DFT results

With one-shot HSE06 on r²SCAN+rVV10 orbitals and geometries, we obtain for bulk layered hexagonal (P63/mmc) ZnO (remark: not checked against measurements) an energy above the bulk wurtzite phase (P63mc) of 130.2 meV per cation.